DFT results

PBEsol predicts that PbSi5C5Sn in P3m1 (on the lattice of GeSi5C5Sn) has a mean distance to the nearest neighbour of 1.922 Å and a mean distance from the Pb site to its 4 nearest neighbours of 2.693 Å.
PBE predicts that Re2La3O10 in C2/m, #12 (-2.25% biaxial strain in the (001) plane, other dimensions held) has a mean distance to the nearest neighbour of 2.024 Å, a shortest distance from O to its first shell of neighbours of 1.880 Å and a longest distance from O to its first shell of neighbours of 2.042 Å.
PBEsol predicts that ordered Al0.25Ga0.75N in P-43m, #215 (on the lattice of Sc3AlN4) has a mean distance to the nearest neighbour of 2.028 Å and a mean distance from the Ga site to its 4 nearest neighbours of 2.064 Å.
PBEsol gives ordered Ba0.5Ca0.5TiO3 in Fm-3m, #225 (on the lattice of BaSrTi2O6) a mean distance to the nearest neighbour of 2.129 Å and a mean distance from the Ca site to its 12 nearest neighbours of 2.781 Å.
PBEsol predicts that a sheet of VSe2 (+1% biaxial strain in its plane) (remark: not the ground state) has a mean distance to the nearest neighbour of 2.469 Å, a height between the outermost atoms of 3.143 Å, a shortest distance from V to its first shell of neighbours of 2.469 Å and a longest distance from V to its first shell of neighbours of 2.469 Å.
PBE gives InCuC2O6 in R-3, #148 (+2.25% biaxial strain in the (0001) plane, other dimensions held) a mean distance to the nearest neighbour of 1.499 Å, a shortest distance from In to its first shell of neighbours of 2.225 Å and a longest distance from In to its first shell of neighbours of 2.225 Å.
PBE predicts that PbSi2Ge3 in Cm, #8 (on the lattice of SnSi2Ge3) has a mean distance to the nearest neighbour of 2.446 Å and a mean distance from the Pb site to its 4 nearest neighbours of 2.667 Å.
PBEsol gives PbSr2GeO6 in P4/mmm, #123 (on the lattice of Sr2PbSnO6) a mean distance to the nearest neighbour of 2.143 Å and a mean distance from the Ge site to its 6 nearest neighbours of 1.997 Å.
r2SCAN gives TiHf3CN3 in P4mm, #99 (+2% biaxial strain in the (110) plane, other dimensions held) a mean distance to the nearest neighbour of 2.200 Å, a shortest distance from C to its first shell of neighbours of 2.191 Å and a longest distance from C to its first shell of neighbours of 2.295 Å.
PBE gives a freestanding sheet of niobium dioxide (NbO2) (+0.5% biaxial strain in its plane) a mean distance to the nearest neighbour of 2.088 Å, a height between the outermost atoms of 2.348 Å, a shortest distance from Nb to its first shell of neighbours of 2.088 Å and a longest distance from Nb to its first shell of neighbours of 2.088 Å.
PBEsol predicts that AlInHgTe4 in I-4, #82 (+2.4% uniaxial strain along [110], other dimensions held) has a mean distance to the nearest neighbour of 2.695 Å, a shortest distance from Te to its first shell of neighbours of 2.639 Å and a longest distance from Te to its first shell of neighbours of 2.849 Å.
PBE predicts that a sheet of GaS (+2.4% biaxial strain in its plane) has a mean distance to the nearest neighbour of 2.388 Å, a height between the outermost atoms of 4.546 Å, a shortest distance from S to its first shell of neighbours of 2.388 Å and a longest distance from S to its first shell of neighbours of 2.388 Å.
PBE gives ordered YGa0.5Al1.5N3 in Cm, #8 (on the lattice of In2GaAl3N6) a mean distance to the nearest neighbour of 1.942 Å and a mean distance from the Y site to its 4 nearest neighbours of 2.199 Å.
PBEsol gives PtNi2Fe3 in P3m1 (on the lattice of CoNi2Fe3) (remark: doubtful: the cells may differ in a second way, such as a distortion that only some of them made, so their differences needn't come from the stated change) a mean distance to the nearest neighbour of 2.344 Å and a mean distance from the Pt site to its 14 nearest neighbours of 2.580 Å.
PBE gives MoCrN2 in P-3m1, #164 (+3% biaxial strain in the (0001) plane, other dimensions held) (remark: doubtful) a mean distance to the nearest neighbour of 2.113 Å, a shortest distance from N to its first shell of neighbours of 2.084 Å and a longest distance from N to its first shell of neighbours of 2.200 Å.
PBE gives NbTiSr2O6 in P4/mmm, #123 (on the lattice of Sr2ZrNbO6) a mean distance to the nearest neighbour of 2.208 Å and a mean distance from the Ti site to its 6 nearest neighbours of 2.061 Å.